Simulation summary

Task: estimate the RPBE result for interstitial oxygen impurity at the Σ17 asymmetric grain boundary (1 -5 5)/(-7 -1 1) in body-centred cubic molybdenum, misorientation angle 61.9° (site at rank 2 of 60 in descending stability according to a machine-learned interatomic potential, solute atoms per area 0.71 nm⁻²) (remark: not checked against measurements).
Answer: ΔE_seg (reference: solute at its most stable site in bulk Mo, negative = favourable) -2.30 eV